Computed values

beta-Si3N4 in P63/m, no. 176, O_N–V_N, charge +1, spin 1/2, on the N site with 3 Si at a mean 1.73 Å and the N site with 3 Si at a mean 1.74 Å, about Cs symmetry, nucleus: N with 3 Si at 1.71 to 1.75 Å, 3.6 Å from the atom with the most spin, mean of 2 alike by r2SCAN on HSE06 geometries (remark: this charge is never the stable one; in a test radical the isotropic part was over 25% off the all-electron value) -> ¹⁴N Fermi contact hyperfine constant 8.43 MHz, ¹⁴N anisotropic hyperfine constant b (A∥ = a + 2b) 1.21 MHz
wurtzite GaN in P63mc, no. 186, point defect Ga_N, charge +1, spin 3/2, about C3v symmetry, nucleus: N with 4 Ga at 1.92 to 1.95 Å, 3.23 Å from the atom with the most spin, mean of 3 alike by HSE06 hybrid DFT -> ¹⁴N Fermi contact hyperfine constant 5.62 MHz, ¹⁴N anisotropic hyperfine constant b (A∥ = a + 2b) 1.39 MHz, CQ(¹⁴N) 0.58 MHz, electric field gradient asymmetry parameter 0.11, Voronoi atomic spin population ρ 0.081 electrons, l = 0 projected spin population in the atom's PAW sphere 0.006 electrons